{"compound": "CuLa2CsTeSe3", "space_group": "Cmcm, #63", "method": "r2SCAN+rVV10", "formation enthalpy [eV/atom]": -1.75}
{"compound": "Co7Hf", "space_group": "P4/mmm, #123", "method": "r²SCAN", "formation enthalpy [eV/atom]": 0.00}
{"compound": "BiI2Br", "space_group": "C2/m", "method": "r2SCAN+rVV10", "formation enthalpy [eV/atom]": -0.61}
{"compound": "Al2Ni8Mn", "space_group": "C2/m, #12", "method": "r²SCAN", "formation enthalpy [eV/atom]": -0.29}
{"compound": "CrTl4Br6", "space_group": "P4/mnc, #128", "method": "r2SCAN+U+rVV10", "formation enthalpy [eV/atom]": -0.96}
{"compound": "Hg9(AsO4)4", "space_group": "R3c", "method": "r²SCAN", "formation enthalpy [eV/atom]": -0.88}
{"compound": "Al5AuV6", "space_group": "Immm, #71", "method": "r²SCAN", "formation enthalpy [eV/atom]": -0.37}
{"compound": "BaPt2S4", "space_group": "P21/m", "method": "r²SCAN", "formation enthalpy [eV/atom]": -1.04}
{"compound": "InAgPtMg", "space_group": "F-43m, #216", "method": "r²SCAN", "formation enthalpy [eV/atom]": -0.49}
{"compound": "AlMgKH6", "space_group": "P312, #149", "method": "r²SCAN", "formation enthalpy [eV/atom]": -0.25}
{"compound": "VKBr2F4", "space_group": "C2/m, #12", "method": "r2SCAN+rVV10", "formation enthalpy [eV/atom]": -2.41}
{"compound": "MgRh", "space_group": "C2/m", "method": "r²SCAN", "formation enthalpy [eV/atom]": -0.41}
{"compound": "Ba3Cu4Al4", "space_group": "I-43m", "method": "r²SCAN", "formation enthalpy [eV/atom]": -0.14}
{"compound": "Ba5MgIn2", "space_group": "I4/mcm", "method": "r²SCAN", "formation enthalpy [eV/atom]": -0.31}
{"compound": "Ta4MoS8", "space_group": "P-3m1", "method": "r2SCAN+rVV10", "formation enthalpy [eV/atom]": -1.09}
{"compound": "PuAg2F6", "space_group": "Immm, #71", "method": "r2SCAN+U", "formation enthalpy [eV/atom]": -2.70}